Simulation summary

Within r2SCAN, one additional Cl atom incorporated in an amorphous TaN matrix (in one cell, at the highest saddle of the easiest endless path, with nearby atoms Ta 2.29, Ta 2.32, N 2.46, N 2.50, N 2.58, Ta 2.63 Å away) (remark: a learned potential made the glass) is found to have an imaginary vibrational frequency of Cl in the fixed host (lowest of three modes) of 33 cm⁻¹, an intermediate of the three vibrational eigenfrequencies of the Cl atom in a static host of 346 cm^-1 and a ν_max of the three Cl modes (host fixed) of 495 cm^-1.